## hexagonal Rb₃Sb, ε_biax = -1.2% in the (0001) plane
CHGNet 0.3.0 (machine-learned potential) results
energy relative to the unstrained cell: 0.836 meV/atom
mean in-plane stress, positive in tension: -0.199 GPa